First-principles data

compound & space group & theory & remark & result \\
\hline
YPt6B2 & P6/mmm & SevenNet-0 (machine-learned potential) & without LO-TO splitting & highest optical phonon frequency at Γ 582 cm-1 \\
Ga4Al3N5AsP & Cm & HSE06 & doubtful: it includes the strain energy of another functional's geometry & mixing energy relative to Ga$_4$Al$_3$N$_5$P$_2$ and Ga$_4$Al$_3$N$_5$As$_2$ in the Cm structure 2.524 meV/atom \\